Within DFT (PBEsol), the (100) surface of Mn2CrCGe (I4/mcm, #140) (d_slab = 10.4 Å) is found to have a mean nearest-neighbour (NN) spacing of 1.997 Å, a separation of the film's two opposite outermost atomic planes of 9.424 Å and a smallest interatomic separation of 1.822 Å.
Within HSE06 hybrid DFT, lanthanum on the cadmium site in Cd2Zn3O5 (Imm2, #44) (on 1 of 6 sublattice sites) is found to have a theoretical maximum bandgap in the neighbourhood of the Fermi energy of 1.621 eV and a theoretical gap between the highest occupied and lowest unoccupied levels of 0.000 eV. Experimentally, Cd0.4Zn0.6O (alloy, wurtzite, P63mc) has an optical gap of 2.95 eV (direct, electrodeposited polycrystalline film, optical transmission).